Calculated properties

When monoclinic barium hydroxide (Ba(OH)₂) [P2₁/c] is calculated with r2SCAN, the electron DOS mass mde is 0.44 mₑ, the NC (300 K) is 7.4e+18 cm^-3, the energy separation between the two lowest conduction bands is 0.65 eV, the hole eff. mass is 5.9 mₑ, the mdh* is 5.1 mₑ and the valence band effective density of states Nv at 300 K is 2.9e+20 cm^-3.